Calculated properties

| formula | symmetry | system | functional | result |
|---|---|---|---|---|
| PbH3Br | Cmc2_1, #36 | under 7.5 GPa pressure | rVV10 | electron effective mass 0.24 electron masses |
| Cu3NbS3Se | R3m, #160 | - | hybrid DFT (HSE06) | formation energy -0.73 eV per atom |